Simulation summary

lanthanum substituting for zinc at the 180-degree domain wall on (21-30) in wurtzite ZnO, an IDB* with a kink every 2½ cells, whose step moves those kinks, charge +1, one defect per 89 Å² of wall by r2SCAN+rVV10 (remark: not checked against measurements; uncorrected for its images' field, which can attract the wall) => defect binding energy at the domain wall, where positive values favour binding 0.108 eV, absolute energy difference between the two domains 0.000 eV
boron substituting for aluminum at the 180-degree domain wall on (11-20) in wurtzite AlN, the armchair inversion boundary, charge 0, one defect per 107 Å² of wall by r2SCAN+rVV10 (remark: not checked against measurements) => defect binding energy at the domain wall, where positive values favour binding 0.212 eV, absolute energy difference between the two domains 0.000 eV
Al substituting for Zr paired with an O vacancy at the 180° domain wall on (010) in polar orthorhombic (Pca2₁) ZrO2, with the tetragonal pattern reversed and the polar layers in register, which is locally Pbca, charge +1, defect at (0, 0, 0) and (0.25, -0.25, -0.25) of the non-polar parent's cell, 3-fold O site, one defect per 54 Å² of wall by PBEsol on r2SCAN+rVV10 geometries (remark: not checked against measurements; the defect partly reverses its neighbours; uncorrected for its images' field, which can attract the wall) => defect binding energy at the domain wall, where positive values favour binding -0.004 eV, absolute energy difference between the two domains 0.471 eV
silicon substituting for aluminum at the 180-degree domain wall on (21-30) in wurtzite AlN, an IDB* with a kink every 2½ cells, whose step moves those kinks, charge +1, one defect per 82 Å² of wall by HSE06 on r2SCAN+rVV10 geometries (remark: not checked against measurements; uncorrected for its images' field, which can attract the wall) => defect binding energy at the domain wall, where positive values favour binding 0.095 eV, absolute energy difference between the two domains 0.000 eV
B–Sc pair replacing two host Ga atoms at the 180° domain wall lying in the (10-10) plane of wurtzite (P6_3mc) GaN, the zigzag inversion boundary IDB*, charge 0, defect at (0.333, 0.667, 0) and (-0.667, -0.333, 0) of the non-polar parent's cell, one defect per 99 Å² of wall by PBEsol on r2SCAN+rVV10 geometries (remark: not checked against measurements) => defect binding energy at the domain wall, where positive values favour binding 0.249 eV, absolute energy difference between the two domains 0.000 eV
Y-for-Hf substitution at the (010)-plane 180° ferroelectric domain wall in o-phase (Pca2_1) HfO2, with the tetragonal pattern kept and the polar layers in register, at -1% biaxial strain across the polar axis, charge -1, defect at (0, 0, 0) of the non-polar parent's cell, one defect per 53 Å² of wall by r2SCAN+rVV10 (remark: not checked against measurements; the wall is held partway through a step, so it depends on the defects' spacing; uncorrected for its images' field, which can attract the wall) => defect binding energy at the domain wall, where positive values favour binding 0.076 eV
Ta-for-Hf substitution at the (010)-plane 180° ferroelectric domain wall in o-phase (Pca2_1) Hf0.5Zr0.5O2, with the tetragonal pattern kept and the polar layers in register, cations ordered in planes that alternate along c, charge +1, defect at (0, 0, 0) of the non-polar parent's cell, one defect per 53 Å² of wall by PBEsol on r2SCAN+rVV10 geometries (remark: not checked against measurements; uncorrected for its images' field, which can attract the wall) => defect binding energy at the domain wall, where positive values favour binding 0.185 eV, absolute energy difference between the two domains 0.000 eV
interstitial O at the 180° domain wall on (010) in polar orthorhombic (Pca21) Hf0.5Zr0.5O2, with the tetragonal pattern reversed and the polar layers in register, which is locally Pbca, cations ordered in planes that alternate along c, charge -2, defect at (0, 0, 0.5) of the non-polar parent's cell, one defect per 53 Å² of wall by r2SCAN+rVV10 (remark: not checked against measurements; the defect partly reverses its neighbours; the defect changes its form as the wall passes; a layer can be half reversed, so the wall's places are only nominal; the extra O can hold its layer partly reversed; uncorrected for its images' field, which can attract the wall) => defect binding energy at the domain wall, where positive values favour binding 0.022 eV
a vacancy of Al paired with O in place of N at the 180° domain wall on (11-20) in wurtzite AlN, the armchair inversion boundary, charge -2, defect at (0.333, 0.667, 0) and (-0.333, 0.333, 0) of the non-polar parent's cell, one defect per 107 Å² of wall by LDA on r2SCAN+rVV10 geometries (remark: not checked against measurements; uncorrected for its images' field, which can attract the wall) => defect binding energy at the domain wall, where positive values favour binding 0.430 eV, absolute energy difference between the two domains 0.000 eV
yttrium substituting for aluminum at the 180-degree domain wall on (21-30) in wurtzite AlN, an IDB* with a kink every 2½ cells, whose step moves those kinks, charge 0, one defect per 82 Å² of wall by HSE06 on r2SCAN+rVV10 geometries (remark: not checked against measurements) => defect binding energy at the domain wall, where positive values favour binding 0.082 eV, absolute energy difference between the two domains 0.000 eV
nitrogen vacancy located in the (21-30) 180° domain wall of wurtzite-structure AlN, an IDB* with a kink every 2½ cells, whose step moves those kinks, charge +1, one defect per 123 Å² of wall by r2SCAN+rVV10 (remark: not checked against measurements; uncorrected for its images' field, which can attract the wall) => defect binding energy at the domain wall, where positive values favour binding 0.236 eV, absolute energy difference between the two domains 0.000 eV
hydrogen substituting for nitrogen at the 180-degree domain wall on (10-10) in wurtzite AlN, the zigzag inversion boundary IDB*, charge +2, one defect per 93 Å² of wall by r2SCAN on r2SCAN+rVV10 geometries (remark: not checked against measurements; uncorrected for its images' field, which can attract the wall) => defect binding energy at the domain wall, where positive values favour binding 0.519 eV, absolute energy difference between the two domains 0.000 eV
As in place of N at the 180° domain wall on (10-10) in wurtzite GaN, the zigzag inversion boundary IDB*, charge 0, one defect per 99 Å² of wall by HSE06 on r2SCAN+rVV10 geometries (remark: not checked against measurements) => defect binding energy at the domain wall, where positive values favour binding 0.025 eV, absolute energy difference between the two domains 0.000 eV
In in place of Al at the 180° domain wall on (11-20) in wurtzite AlN, the armchair inversion boundary, charge 0, one defect per 107 Å² of wall by PBEsol on r2SCAN+rVV10 geometries (remark: not checked against measurements) => defect binding energy at the domain wall, where positive values favour binding 0.012 eV, absolute energy difference between the two domains 0.000 eV
aluminum substituting for gallium at the 180-degree domain wall on (21-30) in wurtzite GaN, an IDB* with a kink every 2½ cells, whose step moves those kinks, charge 0, one defect per 87 Å² of wall by r2SCAN+rVV10 (remark: not checked against measurements) => defect binding energy at the domain wall, where positive values favour binding 0.063 eV, absolute energy difference between the two domains 0.000 eV
tantalum impurity occupying the titanium site at a head-to-tail 90° domain wall parallel to (101) in the tetragonal phase of PbTiO3, charge +1, defect at (0.5, 0.5, 0.5) of the non-polar parent's cell, one defect per 89 Å² of wall by LDA on r2SCAN+rVV10 geometries (remark: not checked against measurements; the periodic cell distorts the wall's potential step; uncorrected for its images' field, which can attract the wall) => defect binding energy at the domain wall, where positive values favour binding 0.075 eV, absolute energy difference between the two domains 0.003 eV